{"formula": "electron-impact dissociative attachment of Al(CF3)Cl gas forming Al(CF3) and Cl⁻", "xc": "CCSD(T)//ωB97X-D3(BJ)", "remark": "not checked against measurements", "thermochemical threshold E_th(0 K) [eV]": -0.19}
{"formula": "a-SiO2 slab with 4.1 surface OH per nm²", "case": "tetraisopropoxohafnium adsorbed on a full inhibitor layer of bis(dimethylamino)dimethylsilane (bound by SiMe2(NMe2)2 + H* → SiC4H12N* + C2H7N; 2.1 per nm²), 1.45 nm² cell, gas at 10 Pa", "xc": "transition-state theory on ωB97M-V//r²SCAN+rVV10", "remark": "not checked against measurements; one patch of a glass that a learned potential made; the slab has a lower form; with estimated vibrations", "log10 of the equilibrium fractional coverage of the molecular (non-dissociated) precursor state at 250 °C, ignoring its reactions": -6.4}
{"formula": "gaseous AlFCl2⁺", "case": "doublet, cation of: dichlorofluoroaluminium", "xc": "ωB97X-D3(BJ)", "charge on the Al atom from Hirshfeld population analysis (HPA) [e]": 0.88, "charge on the F atom from Hirshfeld population analysis (HPA) [e]": -0.22, "Hirshfeld partial charge on each chlorine atom [e]": 0.17, "Al Hirshfeld spin population": 0.01, "F Hirshfeld spin population": 0.00, "Hirshfeld spin population ρ_spin of each Cl": 0.50}
{"formula": "perovskite-type SrSnO3", "case": "(111) film at -2% biaxial strain, space group P21/c, pseudocubic axes a ≤ b ≤ c", "xc": "DFT (PBEsol)", "remark": "the same calculation in PBEsol on the r2SCAN+rVV10 structure missed its lab check", "aa component of the electronic dielectric tensor": 4.39, "high-frequency dielectric constant along b": 4.41, "ε_∞ along c": 4.41}
{"formula": "gaseous Al(iPr)Cl", "case": "name: chloro(isopropyl)aluminium", "xc": "ωB97M-V without VV10//ωB97X-D3(BJ)", "dipole moment [D]": 2.24}
{"formula": "solid Ga2(C8H18As)2(Et)4 (C8H18As has SMILES CC(C)(C)[As-]C(C)(C)C)", "case": "molecular crystal, space group P2/c, 2 formula units per primitive cell, hypothetical packing copied from the In analogue", "xc": "rev-vdW-DF2", "average Ga–C bond length [angstrom]": 2.018, "average Ga–As bond length [angstrom]": 2.573, "shortest intermolecular d(C···H) [angstrom]": 2.75, "shortest intermolecular H···H distance [angstrom]": 2.36, "shortest intermolecular C···C distance [angstrom]": 3.63}
{"formula": "gaseous HfF4(NMe3)", "case": "name: tetrafluoro(trimethylamine)hafnium", "xc": "r²SCAN-D4//ωB97X-D3(BJ)", "remark": "not checked against measurements", "vertical ionization energy [eV]": 10.32, "adiabatic IP (cation fragments into a weakly bound complex) [eV]": 8.46}
{"formula": "clean w-ZnO(10-10)", "case": "reaction Zn* + SiBr4(g) → [1 Si in Zn's place, with 2 Br adsorbed]* + ZnBr2(g) at a top Zn atom (originally bonded to 3 O), 1.34 nm² cell", "xc": "r²SCAN+rVV10", "remark": "not checked against measurements", "reaction energy of the conversion [eV]": -3.68}
{"formula": "*CH2CHO → *CH2CO + *H over Ru(0001)", "xc": "r²SCAN+rVV10//rev-vdW-DF2", "remark": "not checked against measurements", "reaction energy for separately adsorbed reactants and products [eV]": -0.32}
{"formula": "Si-O bond-breaking step in wet etching of a silylated oxide or low-k film by aqueous OH⁻ (cluster model SiF3-OSi(CH3)3)", "case": "3 further explicit waters, etchant at 1 mol/L, associative path", "xc": "PBE0-D3(BJ)/SMD//B3LYP-D4", "remark": "this method missed its lab check", "Gibbs energy change ΔG for forming the prereaction complex from the separated reactants at 25 °C [kJ mol⁻¹]": 35.7, "relative free energy ΔG of the adduct IM1 at 25 °C (separated reactants taken as zero) [kJ mol⁻¹]": -54.9, "G_rel(TS2) at 25 °C (Si–O bond making, isolated reactants = 0) [kJ mol⁻¹]": -13.4, "relative Gibbs energy of the adduct INT2 (25 °C, separated reactants as zero) [kJ mol⁻¹]": -14.8, "free energy of the third transition state (2 hydrogen transfers) relative to the isolated reactants at 25 °C [kJ mol⁻¹]": 18.5, "ΔG(INT3, adduct) vs. separated reactants at 25 °C [kJ mol⁻¹]": -2.0}
{"formula": "antiparallel SnSe2 homobilayer with the stacking sequence AbC AcB", "case": "at -4% biaxial strain, sites lettered from the bottom, anions in capitals", "xc": "rev-vdW-DF2", "remark": "not checked against measurements", "dipole potential step (upper vacuum relative to lower vacuum) [mV]": 19.5, "interlayer shear mode (SM) frequency for rigid layers [1/cm]": 16.0, "interlayer breathing mode of rigid layers [1/cm]": 26.4, "atom-averaged electrostatic potential of the upper layer minus that of the lower layer [mV]": 25.1}
{"formula": "electron-impact dissociative attachment of ClNO gas forming NCl and O⁻", "xc": "B2GP-PLYP-D3(BJ)//ωB97X-D3(BJ)", "remark": "not checked against measurements", "thermochemical threshold E_th(0 K) [eV]": 3.82}
{"formula": "a-InGaO (In:Ga = 3:1)", "case": "In atom (bonded to 5 O and 1 H; to 6 O without the defect; 2.25 Å from the defect) at an O vacancy holding one H (charge -1; as H on metal; the missing O was bonded to 3 In and 1 Ga; nearest metals Ga at 1.6 Å, In at 2.3 Å, In at 2.6 Å, In at 3.0 Å and In at 3.6 Å)", "xc": "HSE06 on r²SCAN geometries", "remark": "such values missed their lab check, which had only other elements; a learned potential made the glass; it may ionize in a larger cell; metals trap two of the electrons, and in HSE06 such forms are almost never as stable as charge +1", "¹¹⁵In quadrupole coupling C_Q (eQV_zz/h) [MHz]": -313}
{"formula": "SiMe3Cl adsorbed on amorphous HfO2 with 6.7 OH per nm²", "case": "coverage 0.84 per nm², intact", "xc": "HSE06-D3//r²SCAN+rVV10", "remark": "not checked against measurements; one small patch, and a learned potential made the glass", "adsorption energy (negative if bound) [eV]": -1.03}
{"formula": "CCHCHCCHC on the (111) surface of rhodium", "xc": "rev-vdW-DF2", "d(C_ads–Rh_surf), shortest [angstrom]": 1.96, "r_max(C–C), adsorbate-internal bonds [angstrom]": 1.47, "r_max(C–H), adsorbate-internal bonds [angstrom]": 1.10}
{"formula": "electron-impact cracking of CoBr(CO)2 gas to CoBr(CO)⁺ + CO + 2e⁻", "xc": "ωB97M-V//ωB97X-D3(BJ)", "remark": "not checked against measurements", "thermochemical threshold E_th(0 K) [eV]": 9.53}